Compound; Symmetry; Case; Method; Formation energy E_f [eV]
Ca2LuSbO6; P21/c; neutral O vacancy, O-rich; r2SCAN; 4.78
Mg2NiPt9; P4/mmm; V_Mg (q = 0) center, at the Mg-rich extreme; r2SCAN; 3.13
ScAl9N10; P3m1; V_N (q = 0) center, at the N-rich extreme; r2SCAN; 4.36
CsBa7Ir12O36(O2); R3; neutral O vacancy, O-rich; r2SCAN; 0.06
BiScO3; R3c; V_Bi (q = 0) center, at the Bi-rich extreme; r2SCAN; 5.52
Ca2AgZn3As4; P-3m1; V_Ca (q = 0) center, at the Ca-rich extreme; r2SCAN; 4.56
Ti25Mo5N29; P4/m; V_N (q = 0) center, at the N-rich extreme; PBEsol; 0.80
Hf2Al; P6_3/mmc; V_Hf (q = 0) center, at the Hf-rich extreme; r2SCAN; 2.27
V2SiS4; Pnma; Vac_V (q = 0) center, at the V-rich extreme; r2SCAN+rVV10; 2.41
Bi6Zn2Te4Se2S5; P-3m1; neutral Zn vacancy, Zn-rich; r2SCAN+rVV10; 2.96
Ca2Ir2In; C2/c; V_Ca (q = 0) center, at the Ca-rich extreme; r2SCAN; 3.74
BeThN2; Pnma; neutral N vacancy, N-rich; r2SCAN; 3.89
Cu2Mg5Zn10Te16; I-42m; neutral Zn vacancy, Zn-rich; r2SCAN; 1.80
BaTaO3; Pm-3m; V_O (q = 0) center, at the O-rich extreme; r2SCAN; 6.89
Pb3CuRu4O14; R-3m; V_O (q = 0) center, at the O-rich extreme; PBEsol; 0.85
Ni2W4O11Te2; I4/mmm; V_O (q = 0) center, at the O-rich extreme; r2SCAN; 4.40
In2TeSe4; I4/m; V_Te (q = 0) center, at the Te-rich extreme; r2SCAN+rVV10; 1.80
ZnTi6N4; Cmcm; neutral N vacancy, N-rich; r2SCAN; 3.77
CoPt3Cu2; P4/mmm; neutral Co vacancy, Co-rich; r2SCAN; 1.36
VFePt2; P4/mmm; Vac_Fe (q = 0) center, at the Fe-rich extreme; r2SCAN; 1.59
fergusonite LuNbO4; C2/c; neutral Nb vacancy, Nb-rich; r2SCAN; 13.95
KSr7Bi3Te3; R3; V_Te (q = 0) center, at the Te-rich extreme; r2SCAN+rVV10; 4.57
Co3Ni4ZnGa4; P4/mmm; V_Co (q = 0) center, at the Co-rich extreme; r2SCAN; 0.63
alpha-Co2P2O7; P21/c; neutral O vacancy, O-rich; r2SCAN+U; 4.38
Sr3SnSeS3; R3m; neutral Se vacancy, Se-rich; r2SCAN; 5.10
Ti8Mo9Al47; Pmmm; V_Mo (q = 0) center, at the Mo-rich extreme; r2SCAN; 0.05
LiY2SbO6; P2_1/c; V_O (q = 0) center, at the O-rich extreme; r2SCAN; 4.44
Sr3LaAl2Ta2O12; P-4m2; V_O (q = 0) center, at the O-rich extreme; r2SCAN; 6.15
La2NbVO6; P2_1/c; Vac_O (q = 0) center, at the O-rich extreme; r2SCAN; 5.87
SnIrTe; P21/c; neutral Sn vacancy, Sn-rich; r2SCAN+rVV10; 3.72
Si15C12N4; I-43m; V_N (q = 0) center, at the N-rich extreme; r2SCAN; 4.72
ErHfN2; Fd-3m; neutral N vacancy, N-rich; r2SCAN; 4.52